1. Hf2Mn (space group C2/m): r2SCAN (remark: doubtful: a missing or small moment may come from starting with too little spin, or none) formation energy per atom 0.14 eV atom⁻¹
2. Mg4Be3S6Se (space group R3m): HSE06 formation energy per atom -1.23 eV atom⁻¹
3. WSn2S4Se2 (space group C2/m): r2SCAN+rVV10 formation energy per atom -0.46 eV atom⁻¹
4. O3SnZr (space group P4mm, No. 99), +0.5% uniaxial strain along [110]: r2SCAN hole effective mass (harmonic mean over directions) 0.549 m_e
5. GaLiO2 (space group R-3m, No. 166): MS2 (remark: doubtful) hole effective mass (harmonic mean over directions) 1.383 m_e
6. chalcopyrite CuInS2 (space group I-42d): r2SCAN median optical transition energy E_med 4.282 eV
7. Ge2Pd2Y (space group I4/mmm, No. 139): r2SCAN-L N(E) within ~0.2 eV of E_F 0.524 states/eV per atom
8. Cl2Zn, nanosheet: PBEsol+U calculated band-gap energy 5.01 eV
9. Au2CaS4Si (space group I222, No. 23), on the lattice of SrAu2SiS4: HSE06 average nearest-neighbor distance ⟨d_NN⟩ 2.293 angstrom, ⟨d_NN⟩ (Ca site, 4-fold coordination) 2.928 angstrom
10. Cu7Pb (space group Fm-3m, No. 225): GFN1-xTB (tight binding) polycrystalline P-wave velocity 3.425 km/s, S-wave velocity of the polycrystalline material 1.587 km/s, Debye temperature derived from elastic moduli 213.2 K
11. Al2BaBi2O7 (space group R32, No. 155), -1% uniaxial strain along [0001]: PBEsol atomic volume 17.5 Å^3/atom
12. CaFeSi2 (space group Cmcm), at 7.5 GPa: r2SCAN N(E) within ~0.2 eV of E_F 0.583 states/eV per atom, max. atomic spin moment m_s 1.556 Bohr magnetons